Simulation summary

Task: estimate the HSE result for monoclinic AgZnAlSe₃ [Cm] (Cm ordering, 71% unlike pairs).
Answer: theoretical band gap 1.61 eV

Task: estimate the HSE result for cubic MnRh₂Si [Fm-3m].
Answer: density of states within about 0.2 eV of the Fermi level 0.231 states/eV per atom, spin polarisation near the Fermi level 87.48 % and largest spin moment on one atom 4.093 μB

Q: What does PET-OMat-S (machine-learned potential) give for YFe2Sn2 [I4/mmm]?
A: The formation energy is -0.13 eV/atom.

Q: What does HSE give for Pb2Sc2O5 [P4/mmm] (on the lattice of Ba2Sc2O5)?
A: The electron effective mass is 0.29 m_e.

Task: estimate the r²SCAN result for cubic LiTiPtGa [F-43m] (fixed LiZrPtGa cell).
Answer: onset of strong absorption (10 per μm) 1.531 eV, reflectance at 589 nm 63.74 %, refractive index at 589 nm 4.068, extinction coefficient at 589 nm 4.381, refractive index at 193 nm 1.163 and extinction coefficient at 193 nm 2.111

Task: estimate the r²SCAN result for orthorhombic Pd₅Al [Cmmm].
Answer: volume 14.6 Å³/atom

Task: estimate the r²SCAN result for triclinic Au₂Pd₄Sn₃ [P-1].
Answer: density of states within about 0.2 eV of the Fermi level 0.385 states/eV per atom

Task: estimate the SevenNet-l3i5+D3(BJ) (machine-learned potential) result for beta-InSe ((0001) in-plane biaxial strain of -2%).
Answer: energy relative to the unstrained cell 6.407 meV/atom and mean in-plane stress, positive in tension -1.777 GPa

Task: estimate the LAK result for monoclinic Ge₂H₁₂B₂N₂ [P2₁/c] (P = 1 GPa).
Answer: hole mass (harmonic mean over directions) 1.356 m_e

Q: What does GGA-PBEsol give for tetragonal GeSnTe₂ [P4/mmm] (+4.5% shear, axes [001] and [110])?
A: The reflectance at 589 nm is 75.08 %, the refractive index at 589 nm is 3.247, the extinction coefficient at 589 nm is 5.838, the refractive index at 193 nm is 1.502 and the extinction coefficient at 193 nm is 2.188.

Q: What does MACE-MPA-0 (machine-learned potential) give for trigonal CoNi₃TaGe [P3m1]?
A: The bulk modulus is 215 GPa.

Task: estimate the GGA-PBEsol result for triclinic CuNiCl₃I [P1] (remark: not the ground state).
Answer: density 3.736 g/cm³, mean distance to the nearest neighbour 2.233 Å, lattice constant a 5.485 Å, lattice constant b 5.662 Å, lattice constant c 6.264 Å and mean distance from the Ni site to its 3 nearest neighbours 2.172 Å